DFT results

Compound, Space group, System, Method, Result
ordered Cs₀.₅Rb₀.₅AgNO₃F, P-6m2, -, r2SCAN, signed distance to the hull of all other phases (positive above) 36 meV per atom
ThMnCoSn2, P4/nmm, (102) surface, r2SCAN, γ_surf 1.12 J/m²
GaBN2, Pna21, -, r2SCAN, average volume per atom 8.3 Å^3/atom
Sm₂Zr₃Ge₄, P2₁/c, -, r2SCAN, theoretical density 7.44 g/cm^3; signed distance to the hull of all other phases (positive above) -35 meV per atom; total DOS at the Fermi energy 0.62 per eV per atom
LiV₂O₂F₂, I4₁md, -, r²SCAN+U, net spin moment 0.00 μ_B/atom
Fe₂O₃, Ia-3, -, r²SCAN+U, stabilization energy of the lowest collinear or noncollinear state relative to the ferromagnet 126 meV per magnetic atom
Fe₂AlSb, P-3m1, -, r²SCAN+rVV10, signed distance to the hull of all other phases (positive above) 31 meV per atom; total DOS at the Fermi energy 0.36 per eV per atom
TiV₂O₄, P-3m1, -, r²SCAN+U, heat of formation -2.57 eV atom⁻¹
ZnPdV₂O₆, P2/m, -, r²SCAN+U, average volume per atom 11.1 Å^3/atom
BaVO₃, R-3m, -, r2SCAN, lowest zone-center optical mode frequency found in either magnetic configuration -581 cm^-1
Ir₂WTe₆, P-1, -, r²SCAN+rVV10, heat of formation -0.23 eV atom⁻¹
Ag₂VCO₂F₆(0 0 1), P-1, -, r2SCAN, γ_surf 0.07 J/m²
BaSrY₂S₅, P4/mmm, -, r2SCAN, theoretical minimum direct band gap 1.55 eV
Sr₅CoP₄, P2₁/m, -, r2SCAN, net spin moment 0.00 μ_B/atom
W₉C, C2/m, -, r2SCAN, average volume per atom 14.9 Å^3/atom
ZnGa2SiO6, Imma, -, r2SCAN, average volume per atom 10.0 Å^3/atom